First-principles data

orthorhombic AgBiSnS3 (Pmc21)
functional: r2SCAN
calculated E_gap: 1.10 eV

tetragonal PdHgCd2 (I4/mmm)
functional: PBEsol
ω_log: 7.8 meV
twice the first moment of the Eliashberg function α²F(ω): 33 meV²

monoclinic Li4Ca3Si2N6 (C2/m)
functional: evGW0 from r²SCAN
smallest direct gap from eigenvalue self-consistent GW0: 4.64 eV

cubic Cs2AgScF6 (Fm-3m)
functional: r²SCAN, of the electrons alone, at long wavelengths
real part of the refractive index: 1.584
refractive index anisotropy (Δn): 0.000